Simulation summary

With r2SCAN+rVV10, we obtain for the ligand transfer F* + BBr3 → Br* + BFBr2, which hands Br to a top Zr atom (originally bonded to 6 F) on β-ZrF4(100) slab (1.54 nm² surface cell) a bond distance of the new Br–Zr bond in the final state of 2.47 Å.